- tetragonal lanthanum oxyfluoride: DFT (r2SCAN) B/G 2.21, longitudinal sound velocity 5.55 km/s, transverse acoustic velocity 2.95 km/s, average sound speed v_avg 3.30 km/s, TD 388 K, minimum lattice thermal conductivity 1.0 W m⁻¹ K⁻¹
- Mg₃RuIr₂Sn₃ (P-62m): DFT (r2SCAN) (remark: metallic, and in good metals electrons carry most of the heat) B/G 2.38, longitudinal sound velocity 4.57 km/s, transverse acoustic velocity 2.37 km/s, average sound speed v_avg 2.65 km/s, TD 302 K, minimum lattice thermal conductivity 0.76 W m⁻¹ K⁻¹
- CaIrSi2 (Cmcm): DFT (r2SCAN) (remark: metallic, and in good metals electrons carry most of the heat) B/G 2.81, longitudinal sound velocity 5.10 km/s, transverse acoustic velocity 2.51 km/s, average sound speed v_avg 2.81 km/s, TD 318 K, minimum lattice thermal conductivity 0.81 W m⁻¹ K⁻¹
- CaFeIrGe₂ (I-4m2): DFT (r2SCAN) (remark: metallic, and in good metals electrons carry most of the heat) B/G 2.00, longitudinal sound velocity 4.68 km/s, transverse acoustic velocity 2.56 km/s, average sound speed v_avg 2.86 km/s, TD 328 K, minimum lattice thermal conductivity 0.81 W m⁻¹ K⁻¹
- Sr₂MnS₂F₂ (P-4m2): DFT (r2SCAN) B/G 1.80, longitudinal sound velocity 5.17 km/s, transverse acoustic velocity 2.92 km/s, average sound speed v_avg 3.25 km/s, TD 359 K, minimum lattice thermal conductivity 0.84 W m⁻¹ K⁻¹
- BaMn(AsO₄)₂ (C2/m): r2SCAN+U B/G 1.49, longitudinal sound velocity 5.20 km/s, transverse acoustic velocity 3.09 km/s, average sound speed v_avg 3.42 km/s, TD 423 K, minimum lattice thermal conductivity 1.1 W m⁻¹ K⁻¹
- BiZnInS4 (Imma): DFT (r2SCAN) B/G 2.65, longitudinal sound velocity 4.48 km/s, transverse acoustic velocity 2.24 km/s, average sound speed v_avg 2.52 km/s, TD 263 K, minimum lattice thermal conductivity 0.61 W m⁻¹ K⁻¹
- CoNiCuGe₂ (Pmma): DFT (r2SCAN) (remark: metallic, and in good metals electrons carry most of the heat) B/G 1.91, longitudinal sound velocity 5.57 km/s, transverse acoustic velocity 3.09 km/s, average sound speed v_avg 3.44 km/s, TD 439 K, minimum lattice thermal conductivity 1.2 W m⁻¹ K⁻¹
- C₂₂H₂₈Cd₂Cl₂N₄O₆ (P-1): r2SCAN+rVV10 B/G 2.55, longitudinal sound velocity 3.23 km/s, transverse acoustic velocity 1.64 km/s, average sound speed v_avg 1.84 km/s, TD 249 K, minimum lattice thermal conductivity 0.75 W m⁻¹ K⁻¹
- Ca2InGa6 (P-3m1): DFT (r2SCAN) (remark: metallic, and in good metals electrons carry most of the heat) B/G 2.51, longitudinal sound velocity 3.98 km/s, transverse acoustic velocity 2.03 km/s, average sound speed v_avg 2.28 km/s, TD 247 K, minimum lattice thermal conductivity 0.59 W m⁻¹ K⁻¹
- C₂₆H₁₀F₂N₄S₂ (P-1): r2SCAN+rVV10 B/G 1.77, longitudinal sound velocity 3.89 km/s, transverse acoustic velocity 2.21 km/s, average sound speed v_avg 2.45 km/s, TD 330 K, minimum lattice thermal conductivity 0.94 W m⁻¹ K⁻¹
- Ti₄ZnGa₃ (Fmmm): DFT (r2SCAN) (remark: metallic, and in good metals electrons carry most of the heat) B/G 1.84, longitudinal sound velocity 5.90 km/s, transverse acoustic velocity 3.31 km/s, average sound speed v_avg 3.69 km/s, TD 442 K, minimum lattice thermal conductivity 1.1 W m⁻¹ K⁻¹
- SrRhAs (P213): DFT (r2SCAN) (remark: metallic, and in good metals electrons carry most of the heat) B/G 4.13, longitudinal sound velocity 4.16 km/s, transverse acoustic velocity 1.78 km/s, average sound speed v_avg 2.01 km/s, TD 210 K, minimum lattice thermal conductivity 0.53 W m⁻¹ K⁻¹
- Ca₂ZrS₄ (Pbam): DFT (r2SCAN) B/G 1.94, longitudinal sound velocity 5.83 km/s, transverse acoustic velocity 3.22 km/s, average sound speed v_avg 3.59 km/s, TD 376 K, minimum lattice thermal conductivity 0.85 W m⁻¹ K⁻¹
- Pr₂Cu₂Cd (C2/m): DFT (r2SCAN) (remark: metallic, and in good metals electrons carry most of the heat) B/G 3.24, longitudinal sound velocity 3.31 km/s, transverse acoustic velocity 1.55 km/s, average sound speed v_avg 1.74 km/s, TD 181 K, minimum lattice thermal conductivity 0.44 W m⁻¹ K⁻¹
- LaFeRu (Imma): DFT (r2SCAN) (remark: metallic, and in good metals electrons carry most of the heat) B/G 4.55, longitudinal sound velocity 4.08 km/s, transverse acoustic velocity 1.68 km/s, average sound speed v_avg 1.90 km/s, TD 214 K, minimum lattice thermal conductivity 0.59 W m⁻¹ K⁻¹